When the band of the Ge-Cl stretch of Cl bonded to Ge (one mode per cell) at the reacting site after the step SiH2Cl2(g) → SiH2Cl* + Cl* (at neighbouring atoms of two dimers in one row (bare Ge and bare Ge)) on Si(001)-(2×1):H surface (termination intact outside the sites involved) (computational cell 2.4 nm² in area) is calculated with rev-vdW-DF2 (remark: not checked against measurements; the product may have lower forms), the IR intensity per cell with the field normal to the surface is 11 km/mol.
We ran rev-vdW-DF2 on the band of the C-H stretch of CH2 bonded to C and N (the lower in wavenumber of 2 such; one mode per cell) at the reacting site after the step O-H* + Hf(NEtMe)4 → O-Hf(NEtMe)3* + HNEtMe on α-cristobalite SiO₂(101) surface with 4.9 single silanol groups per nm² (computational cell 1.6 nm² in area) (remark: not checked against measurements; the product may have lower forms) and found that its IR intensity per cell with the field normal to the surface is 16 km/mol.